At the HSE06+D3 level, (CH3Cl)2(Cl2) [P-1] shows a scattering efficiency of the strongest Raman line above 50 cm⁻¹ in HSE06 of 927.4 10⁻⁹ per cm and steradian, a scattering efficiency of all the Raman lines above 50 cm⁻¹, longitudinal ones aside, in HSE06 of 2041.3 10⁻⁹ per cm and steradian and a share of the strongest Raman line in the spectrum's area, in HSE06 of 45 %.